Calculated properties

Compound, Space group, Case, Functional, Computed lowest direct band-gap energy E_dir [eV]
Pb4MgSe2Te3, R3m, -, HISS, 1.176
Ba2ZnMoO6, Fm-3m, -, HSE06@PBE, 4.215
YLuAl2O6, R-3, on the lattice of YScAl2O6, DD-RSH-CAM, 8.357
InGaAlSb3, Pmm2, -, HISS, 1.185